Calculated properties

* monoclinic MnVS4 [No. 10]: r2SCAN+rVV10 (remark: metallic, and in good metals electrons carry most of the heat) Pugh ratio (K/G) 1.65, longitudinal sound velocity 4.61 km/s, transverse acoustic velocity 2.67 km/s, Debye velocity 2.96 km/s, Debye temp. 337 K, theoretical minimum κL 0.81 W/(m·K)
* orthorhombic Cu2SF [No. 74]: r2SCAN (remark: metallic, and in good metals electrons carry most of the heat) Pugh ratio (K/G) 2.95, longitudinal sound velocity 3.76 km/s, transverse acoustic velocity 1.82 km/s, Debye velocity 2.04 km/s, Debye temp. 253 K, theoretical minimum κL 0.71 W/(m·K)